First-principles data

crystal	space group	functional	bulk modulus [GPa]
Y$_{2}$TaNbO$_{8}$	C2	SevenNet-0 (machine-learned potential)	138